First-principles data

monoclinic TaFeSe$_{3}$ (P2$_{1}$/m) was studied in r²SCAN+rVV10, where its density equals 7.19 g/cm³, its energy above competing phases equals 11 meV/atom, its cohesive energy equals 4.98 eV/atom and its states at Fermi level equals 0.10 per eV per atom.

orthorhombic Ti$_{2}$NiO$_{5}$ (Cmcm) was studied in r²SCAN+U (remark: without scattering by spins), where its lattice thermal conductivity along a at 300 K by the Boltzmann equation in r2SCAN+U equals 9.30 W/(m K), its lattice thermal conductivity along b at 300 K by the Boltzmann equation in r2SCAN+U equals 8.63 W/(m K), its lattice thermal conductivity along c at 300 K by the Boltzmann equation in r2SCAN+U equals 8.68 W/(m K), its lattice thermal conductivity in its best direction at 300 K by the Boltzmann equation in r2SCAN+U equals 9.30 W/(m K) and its mean lattice thermal conductivity with one isotope of each element at 300 K by the Boltzmann equation in r2SCAN+U equals 8.91 W/(m K).

rhombohedral AlCdSbTe (R3m) was studied in strained cells' stresses (r²SCAN+rVV10), where its longitudinal modulus, as AMSET was given it equals 79 GPa.

The (001) surface of Cu8GeS6 (Pna21) was studied in r2SCAN meta-GGA, where its surface energy equals 0.29 J/m².

Within linear response in r²SCAN, orthorhombic In$_{2}$PdSr (Cmcm) is found to have an electron-phonon coupling λ of 0.36.

half-Heusler NiTiSb was studied in r2SCAN meta-GGA, where its largest atomic moment equals 0.46 μB, its magnetisation equals 0.00 T, its size of the spin polarisation at Fermi level equals 0.00 % and its lead of parallel spins over the best other order equals -9 meV per magnetic atom.

MgZn3Se4 (I-42m) (wavelength: 589) was studied in HSE06 with independent particles, where its absorption coefficient at 589 nm on HSE06's bands equals 0 per μm and its electronic permittivity by independent particles on HSE06's bands equals 5.35.

Within r2SCAN meta-GGA, Ti2Ni (Fd-3m) is found to have a density of 5.78 g/cm³, an energy above competing phases of -10 meV/atom, a cohesive energy of 4.95 eV/atom and a states at Fermi level of 1.07 per eV per atom.

Within r2SCAN meta-GGA, Sr3CaO4 (Cmmm) is found to have a lattice thermal conductivity along a at 300 K by the Boltzmann equation in r2SCAN of 7.08 W/(m K), a lattice thermal conductivity along b at 300 K by the Boltzmann equation in r2SCAN of 6.28 W/(m K), a lattice thermal conductivity along c at 300 K by the Boltzmann equation in r2SCAN of 7.37 W/(m K), a free path beyond which half of the heat is carried at 300 K by the Boltzmann equation in r2SCAN of 51.0 nm, a mean lattice thermal conductivity with one isotope of each element at 300 K by the Boltzmann equation in r2SCAN of 6.93 W/(m K) and a share of the heat-carrying phonons' scattering that is by four-phonon collisions at 300 K by the Boltzmann equation in r2SCAN of 9.7 %.

NaBa2LaTi4O12 (I4/mmm) was studied in r2SCAN meta-GGA, where its magnetic moment equals 0.00 μB per atom.

Ga2SiO4F2 (Pnma) was studied in HSE06 hybrid DFT, where its volume equals 10.4 Å³ per atom.

tetragonal BeCd$_{3}$Te$_{4}$ (I-42m) was studied in r²SCAN+rVV10, where its density equals 5.73 g/cm³, its energy above competing phases equals 15 meV/atom and its cohesive energy equals 2.72 eV/atom.

Within r2SCAN meta-GGA, the (011) surface of Au2ZnAl2 (Pmmn) (remark: perhaps lowered by a distortion) is found to have a surface energy of 1.00 J/m².

hexagonal In$_{12}$SrO$_{19}$ (P6$_{3}$/mmc) was studied in G0W0 with the Bethe-Salpeter equation (from r²SCAN), where its computed optical gap by G0W0 and the Bethe-Salpeter equation equals 1.99 eV, its energy of the lowest direct exciton by G0W0 and the Bethe-Salpeter equation equals 2.06 eV and its binding energy of the lowest singlet exciton on G0W0's levels equals 0.17 eV.

Within r2SCAN meta-GGA, Nd2Rh2Pd4B (P4/mmm) is found to have a density of 10.29 g/cm³, an energy above competing phases of 28 meV/atom and a states at Fermi level of 0.20 per eV per atom.

trigonal MnBaTeO$_{6}$ (P312) was studied in r2SCAN meta-GGA (remark: without LO-TO splitting), where its highest zone-center phonon equals 694 cm⁻¹.

Cd2SnSiP4 (I-4) was studied in HSE06 hybrid DFT, where its computed band gap equals 2.04 eV.

Ba2Zn2Sb2O (P63/mmc) was studied in r²SCAN+rVV10, where its formation energy equals -1.35 eV per atom.

Within HSE06+D3, PbBiO2Br (I4mm) is found to have a magnetic moment of 0.00 μB per atom.

Within r²SCAN+rVV10, with independent particles, tetragonal Ir$_{3}$Ni (I4/mmm) is found to have a film's extinction coefficient k at 193 nm of 1.99 and a film's refractive index n at 193 nm of 0.96.

Within r2SCAN meta-GGA, tetragonal Zr$_{21}$S$_{8}$ (I4/m) is found to have a ratio of the second-greatest to the greatest of the three principal plasma energies of 0.39, a share of sunlight that a flat surface absorbs of 44 %, a transmittance of daylight through a film 10 nm thick of 26 %, a plasmonic quality −ε1/ε2 at 633 nm of 0.00, a reflectance at 633 nm of 53 % and a contrast of the reflectance between polarisations at 633 nm of 2 points.

Within Boltzmann equation in r²SCAN+rVV10, orthorhombic ScTe$_{2}$ (Immm) is found to have a share of the lattice thermal conductivity that is tunnelling between modes at 300 K by the Boltzmann equation in r2SCAN of 4.62 % and a mean width of the phonons, as a share of their frequency, at 300 K by the Boltzmann equation in r2SCAN of 3.01 %.

monoclinic Ag$_{2}$SiS$_{3}$ (Cc) was studied in r²SCAN+rVV10, where its volume equals 20.2 Å³ per atom.

A (101) slab of monoclinic AlCu$_{2}$La$_{2}$ (C2/c) was studied in r2SCAN meta-GGA, where its surface energy equals 0.92 J/m².

monoclinic Zn$_{2}$CdS$_{3}$ (Cc) was studied in DD-RSH-CAM with spin-orbit coupling, where its computed band gap equals 3.45 eV.

Within r2SCAN meta-GGA, monoclinic Ti$_{8}$O$_{13}$ (C2/m) is found to have a formation energy of -3.21 eV per atom.

The (100) surface of ScHf4TaGe4 (P4/m) was studied in r2SCAN meta-GGA, where its work function equals 3.48 eV.

Within r²SCAN with independent particles and G0W0's gap, at long wavelengths, KSi3As3 (Pbam) is found to have a long-wave birefringence by independent particles of 0.271 and a long-wave refractive index by independent particles of 2.76.

Within r2SCAN meta-GGA, trigonal HfSrTeO$_{6}$ (P312) is found to have a volume of 14.8 Å³ per atom.

monoclinic MoGd$_{2}$O$_{6}$ (C2/c) was studied in r²SCAN+U, with HSE06's ε∞, where its highest vibration at Γ, with the longitudinal shift equals 880 cm⁻¹ and its static birefringence equals 0.996.

monoclinic HfTe$_{3}$ (P2$_{1}$/m) was studied in r²SCAN+rVV10, where its plasma frequency along a equals 5.77 eV, its plasma frequency along b equals 2.30 eV, its plasma frequency along c equals 1.12 eV and its highest plasma frequency of any direction equals 5.77 eV.

orthorhombic Al$_{2}$SrS$_{4}$ (Cccm) was studied in DD-r²SCANH with spin-orbit coupling, where its excess of the least direct gap over the band gap by DD-r2SCANH equals 0.02 eV.